DFT results

We ran r²SCAN+rVV10 on Au<sub>i</sub> in cristobalite-like germanium(IV) selenide (I-42d) (remark: this charge state isn't settled) and found that its nearest-neighbour distance d<sub>NN</sub> of Au (neighbour: Se), charge 0 is 2.54 Å.
We ran DFT-HSE06 on Au<sub>As</sub> in diarsenic triselenide (C2/m) (4i Wyckoff site, 3 Se neighbours, mean distance 2.47 Å) and found that its nearest-neighbour distance d<sub>NN</sub> of Au (neighbour: Se), charge +2 is 2.51 Å, its off-center distance of the Au dopant, charge state +2 is 0.60 Å, its nearest-neighbour distance d<sub>NN</sub> of Au (neighbour: Se), charge +1 is 2.57 Å, its off-center distance of the Au dopant, charge state +1 is 0.44 Å, its nearest-neighbour distance d<sub>NN</sub> of Au (neighbour: Se), charge 0 is 2.53 Å and its off-center distance of the Au dopant, charge state 0 is 0.66 Å.